Calculated properties

compound  symmetry  functional  result
orthorhombic Be₂TlRbF₆  Imma, no. 74  r²SCAN  principal component of the electric field gradient at the beryllium site -0.48 ×10²¹ V/m²; asymmetry parameter of the electric field gradient at Be 0.84; magnitude of CQ(Be) 0.619 MHz; highest Be NQR frequency 0.343 MHz
rhombohedral ZnRh₁₂V₆  R3̄, no. 148  r²SCAN  principal component of the electric field gradient at the vanadium site 1.00 ×10²¹ V/m²; asymmetry parameter of the electric field gradient at V 0.67; magnitude of CQ(V) 1.26 MHz; highest V NQR frequency 0.256 MHz; principal component of the electric field gradient at the zinc site 0.86 ×10²¹ V/m²; asymmetry parameter of the electric field gradient at Zn 0.00
Rb2UO2S2  C2/m  r2SCAN+rVV10  principal component of the electric field gradient at the oxygen site 0.92 ×10²¹ V/m²; asymmetry parameter of the electric field gradient at O 0.76; magnitude of CQ(O) 0.572 MHz; highest O NQR frequency 0.157 MHz; principal component of the electric field gradient at the sulfur site -4.94 ×10²¹ V/m²; asymmetry parameter of the electric field gradient at S 0.07
orthorhombic SnHfSe₃  Pnma, no. 62  r2SCAN+rVV10  principal component of the electric field gradient at the hafnium site -4.75 ×10²¹ V/m²; asymmetry parameter of the electric field gradient at Hf 0.16; magnitude of CQ(Hf) 387 MHz; highest Hf NQR frequency 82.8 MHz; principal component of the electric field gradient at the tin site -10.7 ×10²¹ V/m²; asymmetry parameter of the electric field gradient at Sn 0.53
RbLiPdCl6  P312  r2SCAN+rVV10  principal component of the electric field gradient at the rubidium site -4.13 ×10²¹ V/m²; asymmetry parameter of the electric field gradient at Rb 0.00; magnitude of CQ(Rb) 13.3 MHz; highest Rb NQR frequency 6.66 MHz; principal component of the electric field gradient at the lithium site 0.025 ×10²¹ V/m²; asymmetry parameter of the electric field gradient at Li 0.00
tetragonal Zn₄AuPd₃Sr₂  P4̄m2, no. 115  r²SCAN  principal component of the electric field gradient at the strontium site 0.19 ×10²¹ V/m²; asymmetry parameter of the electric field gradient at Sr 0.81; magnitude of CQ(Sr) 1.39 MHz; highest Sr NQR frequency 0.218 MHz
monoclinic CrFe₂I₈  Cm, no. 8  r2SCAN+U+rVV10  principal component of the electric field gradient at the chromium site 0.42 ×10²¹ V/m²; asymmetry parameter of the electric field gradient at Cr 0.17; magnitude of CQ(Cr) 1.54 MHz; highest Cr NQR frequency 0.772 MHz
LaRhBi2  C2/c  r2SCAN+rVV10  principal component of the electric field gradient at the lanthanum site 7.11 ×10²¹ V/m²; asymmetry parameter of the electric field gradient at La 0.77; magnitude of CQ(La) 35.4 MHz; highest La NQR frequency 7.10 MHz; principal component of the electric field gradient at the rhodium site 4.00 ×10²¹ V/m²; asymmetry parameter of the electric field gradient at Rh 0.43
tetragonal In₂CuNb  P4/mmm, no. 123  r²SCAN  principal component of the electric field gradient at the niobium site 1.00 ×10²¹ V/m²; asymmetry parameter of the electric field gradient at Nb 0.00; magnitude of CQ(Nb) 7.73 MHz; highest Nb NQR frequency 1.29 MHz; principal component of the electric field gradient at the copper site 3.65 ×10²¹ V/m²; asymmetry parameter of the electric field gradient at Cu 0.00
delta-UO₃  -  r²SCAN  principal component of the electric field gradient at the uranium site 0.00 ×10²¹ V/m²; principal component of the electric field gradient at the oxygen site 3.90 ×10²¹ V/m²; asymmetry parameter of the electric field gradient at O 0.00; magnitude of CQ(O) 2.41 MHz; highest O NQR frequency 0.724 MHz
tetragonal Zn₂SrBa  P4/mmm, no. 123  r²SCAN  principal component of the electric field gradient at the barium site 3.29 ×10²¹ V/m²; asymmetry parameter of the electric field gradient at Ba 0.00; magnitude of CQ(Ba) 18.7 MHz; highest Ba NQR frequency 9.37 MHz; principal component of the electric field gradient at the strontium site -1.61 ×10²¹ V/m²; asymmetry parameter of the electric field gradient at Sr 0.00
triclinic VNb₄MgO₁₂  P1, no. 1  r2SCAN+U  principal component of the electric field gradient at the magnesium site 1.67 ×10²¹ V/m²; asymmetry parameter of the electric field gradient at Mg 0.51; magnitude of CQ(Mg) 8.03 MHz; highest Mg NQR frequency 2.30 MHz; principal component of the electric field gradient at the vanadium site 2.41 ×10²¹ V/m²; asymmetry parameter of the electric field gradient at V 0.35
monoclinic Ti₄CN  P2/m, no. 10  r²SCAN  principal component of the electric field gradient at the carbon site 0.21 ×10²¹ V/m²; asymmetry parameter of the electric field gradient at C 0.39; principal component of the electric field gradient at the nitrogen site -0.25 ×10²¹ V/m²; asymmetry parameter of the electric field gradient at N 0.08; magnitude of CQ(N) 0.122 MHz; highest N NQR frequency 0.094 MHz
monoclinic Al₉Pt₃Sr₂  C2/c, no. 15  r²SCAN  principal component of the electric field gradient at the strontium site 0.39 ×10²¹ V/m²; asymmetry parameter of the electric field gradient at Sr 0.95; magnitude of CQ(Sr) 2.90 MHz; highest Sr NQR frequency 0.446 MHz
orthorhombic Sn₅Pt₃Y₂  Ibam, no. 72  r²SCAN  principal component of the electric field gradient at the yttrium site -3.83 ×10²¹ V/m²; asymmetry parameter of the electric field gradient at Y 0.14
Mg14NiGa  Amm2  r²SCAN  principal component of the electric field gradient at the nickel site -0.72 ×10²¹ V/m²; asymmetry parameter of the electric field gradient at Ni 0.26; magnitude of CQ(Ni) 2.84 MHz; highest Ni NQR frequency 1.44 MHz; principal component of the electric field gradient at the gallium site -1.97 ×10²¹ V/m²; asymmetry parameter of the electric field gradient at Ga 0.85
tetragonal Al₂MnTi₅  I4/mmm, no. 139  r²SCAN  principal component of the electric field gradient at the manganese site 4.36 ×10²¹ V/m²; asymmetry parameter of the electric field gradient at Mn 0.00; magnitude of CQ(Mn) 34.8 MHz; highest Mn NQR frequency 10.4 MHz; principal component of the electric field gradient at the aluminum site -0.89 ×10²¹ V/m²; asymmetry parameter of the electric field gradient at Al 0.00
LaCu4Au  F-43m  r²SCAN  principal component of the electric field gradient at the lanthanum site 0.00 ×10²¹ V/m²; principal component of the electric field gradient at the copper site -4.25 ×10²¹ V/m²; asymmetry parameter of the electric field gradient at Cu 0.00; magnitude of CQ(Cu) 22.6 MHz; highest Cu NQR frequency 11.3 MHz; principal component of the electric field gradient at the gold site 0.00 ×10²¹ V/m²
PbZn(SO4)2  R-3  r²SCAN  principal component of the electric field gradient at the sulfur site -0.079 ×10²¹ V/m²; asymmetry parameter of the electric field gradient at S 0.00; magnitude of CQ(S) 0.133 MHz; highest S NQR frequency 0.067 MHz
trigonal ScCa₂S₃  P3̄m1, no. 164  r²SCAN  principal component of the electric field gradient at the calcium site -0.40 ×10²¹ V/m²; asymmetry parameter of the electric field gradient at Ca 0.00; magnitude of CQ(Ca) 0.394 MHz; highest Ca NQR frequency 0.085 MHz; principal component of the electric field gradient at the scandium site -0.01 ×10²¹ V/m²
tetragonal Pt₉Mg₂Y  P4/mmm, no. 123  r²SCAN  principal component of the electric field gradient at the yttrium site -0.28 ×10²¹ V/m²; asymmetry parameter of the electric field gradient at Y 0.00; principal component of the electric field gradient at the magnesium site -0.11 ×10²¹ V/m²; asymmetry parameter of the electric field gradient at Mg 0.00; magnitude of CQ(Mg) 0.526 MHz; highest Mg NQR frequency 0.158 MHz
tetragonal Au₄Ba₂GeSi₃  P4̄m2, no. 115  r²SCAN  principal component of the electric field gradient at the barium site 3.33 ×10²¹ V/m²; asymmetry parameter of the electric field gradient at Ba 0.19; magnitude of CQ(Ba) 19.0 MHz; highest Ba NQR frequency 9.55 MHz; principal component of the electric field gradient at the germanium site -10.3 ×10²¹ V/m²; asymmetry parameter of the electric field gradient at Ge 0.00
monoclinic Ga₃Ta₂Sc₄C₃  C2/c, no. 15  r²SCAN  principal component of the electric field gradient at the tantalum site 6.80 ×10²¹ V/m²; asymmetry parameter of the electric field gradient at Ta 0.03; magnitude of CQ(Ta) 522 MHz; highest Ta NQR frequency 112 MHz
NbV2Ru3  P4/mmm  r²SCAN  principal component of the electric field gradient at the niobium site -2.40 ×10²¹ V/m²; asymmetry parameter of the electric field gradient at Nb 0.00; magnitude of CQ(Nb) 18.6 MHz; highest Nb NQR frequency 3.10 MHz; principal component of the electric field gradient at the vanadium site 1.53 ×10²¹ V/m²; asymmetry parameter of the electric field gradient at V 0.00
orthorhombic Cu₃GeSe₂S₂  Fmm2, no. 42  r²SCAN  principal component of the electric field gradient at the germanium site 0.25 ×10²¹ V/m²; asymmetry parameter of the electric field gradient at Ge 0.38; magnitude of CQ(Ge) 1.18 MHz; highest Ge NQR frequency 0.194 MHz; principal component of the electric field gradient at the selenium site 27.5 ×10²¹ V/m²; asymmetry parameter of the electric field gradient at Se 0.09
tetragonal RhVTa₂  P4/mmm, no. 123  r²SCAN  principal component of the electric field gradient at the tantalum site 0.98 ×10²¹ V/m²; asymmetry parameter of the electric field gradient at Ta 0.00; magnitude of CQ(Ta) 75.4 MHz; highest Ta NQR frequency 16.1 MHz; principal component of the electric field gradient at the vanadium site 4.14 ×10²¹ V/m²; asymmetry parameter of the electric field gradient at V 0.00
triclinic C₁₆H₂₀N₈O₈Zn  P1̄, no. 2  r2SCAN+rVV10  principal component of the electric field gradient at the zinc site 3.48 ×10²¹ V/m²; asymmetry parameter of the electric field gradient at Zn 0.71; magnitude of CQ(Zn) 10.3 MHz; highest Zn NQR frequency 2.85 MHz
rhombohedral CsSbF₆  R3̄m, no. 166  r²SCAN  principal component of the electric field gradient at the cesium site 4.62 ×10²¹ V/m²; asymmetry parameter of the electric field gradient at Cs 0.00; magnitude of CQ(Cs) 0.383 MHz; highest Cs NQR frequency 0.082 MHz; principal component of the electric field gradient at the antimony site -1.41 ×10²¹ V/m²; asymmetry parameter of the electric field gradient at Sb 0.00
K2LiMnP2  Ibam  r²SCAN  principal component of the electric field gradient at the potassium site -0.60 ×10²¹ V/m²; asymmetry parameter of the electric field gradient at K 0.19; magnitude of CQ(K) 0.872 MHz; highest K NQR frequency 0.438 MHz; principal component of the electric field gradient at the lithium site 0.14 ×10²¹ V/m²; asymmetry parameter of the electric field gradient at Li 0.22
bulk Janus 3R-MoSeS  -  r2SCAN+rVV10  principal component of the electric field gradient at the sulfur site -5.21 ×10²¹ V/m²; asymmetry parameter of the electric field gradient at S 0.00; magnitude of CQ(S) 8.74 MHz; highest S NQR frequency 4.37 MHz
orthorhombic CrY₂B₆  Pbam, no. 55  r²SCAN  principal component of the electric field gradient at the chromium site 3.02 ×10²¹ V/m²; asymmetry parameter of the electric field gradient at Cr 0.95; magnitude of CQ(Cr) 11.0 MHz; highest Cr NQR frequency 6.25 MHz
monoclinic Ru₂Ca₂B₂C  C2/m, no. 12  r²SCAN  principal component of the electric field gradient at the calcium site -1.48 ×10²¹ V/m²; asymmetry parameter of the electric field gradient at Ca 0.18; magnitude of CQ(Ca) 1.46 MHz; highest Ca NQR frequency 0.311 MHz; principal component of the electric field gradient at the ruthenium site 9.21 ×10²¹ V/m²; asymmetry parameter of the electric field gradient at Ru 0.06